r2SCAN gives TaMgN2 in P63/mmc a rigidity modulus of 167 GPa and an E-modulus of 408 GPa.
r2SCAN+rVV10 with HSE06 band edges gives ZrNCl monolayer supported on NbSe2 (remark: this method failed a lab check: a barrier's change between two contacts, against spectra) an n-type Schottky barrier of 1.12 eV and a p-type Schottky barrier of 1.76 eV.
r2SCAN+rVV10 with HSE06 band edges gives a Na2Te(111) (Fm-3m)/YOF(0001) (R-3m) junction a ΔEv (film relative to the substrate) of 3.29 eV and a ΔEc (film relative to the substrate) of -0.651 eV.
r2SCAN+rVV10 gives CaSe(100) (Fm-3m) covered by CrO2(100) (P42/mnm) (remark: this method failed a lab check: work of separation) an ideal work of separation of 0.661 J/m^2.
r2SCAN predicts that GdSi on a Ge(001) substrate has an interfacial energy of -0.135 J/m^2.
r2SCAN+rVV10 with HSE06 band edges predicts that a HfZrO4(001) (P21) [ferroelectric hafnia (100)]/MgPdF6(01-12) (R-3) junction has a ΔEv (film relative to the substrate) of 1.89 eV and a ΔEc (film relative to the substrate) of 3.38 eV.
r2SCAN+rVV10 with HSE06 band edges gives Fm-3m CaF2(110) on R-3c LaAlO3(10-14) a ΔEv (film relative to the substrate) of -2.84 eV and a ΔEc (film relative to the substrate) of 1.40 eV.
r2SCAN+rVV10 gives PbTi3O7(001) (P21/m) covered by Nb5Te4(100) (I4/m), fit 2 a minimum interfacial distance of 2.05 Å and a dipole-induced potential shift at the interface of 0.769 eV.
r2SCAN+rVV10 gives CrO2(100) (P42/mnm) covered by Sb(0001) (R-3m) an ideal work of separation of 0.945 J/m^2, a minimum interfacial distance of 1.98 Å and a work function difference (film minus the substrate) of -2.25 eV.
r2SCAN predicts that Hf2Y2O7 pyrochlore has a cell volume per atom of 13.0 Å^3/atom.
r2SCAN+rVV10 gives ScGe2(001) (Cmcm) covered by Mg(10-11) (P63/mmc), fit 4 an ideal work of separation of 1.64 J/m^2, a minimum interfacial distance of 2.49 Å and a work function difference (film minus the substrate) of -0.415 eV.
r2SCAN+rVV10 gives HfRu(100) (Pm-3m) covered by YbIn(100) (Pm-3m) an ideal work of separation of 3.59 J/m^2, a minimum interfacial distance of 2.72 Å and a work function difference (film minus the substrate) of 0.130 eV.
HSE06 + SOC gives the interface of InAs1−xPx (x = 0.9375) with InxGa1−xAs (x = 0.4375), strained to InP (001) a ΔEc (second layer relative to the first layer) of -0.272 eV, a ΔEv (first layer relative to the second layer) of -0.410 eV, a calculated band gap Eg of the first layer of 1.31 eV and a calculated band gap Eg of the second layer of 0.627 eV.
r2SCAN gives RuEuSi2 in P21/m a rigidity modulus of 63 GPa and an E-modulus of 159 GPa.
r2SCAN+rVV10 gives CoPt(101) (P4/mmm) covered by Na(110) (Im-3m), fit 3 an ideal work of separation of 1.64 J/m^2, a minimum interfacial distance of 2.75 Å and a work function difference (film minus the substrate) of -2.22 eV.
r2SCAN+rVV10 gives SiSe in Pnma an incompressibility of 22 GPa.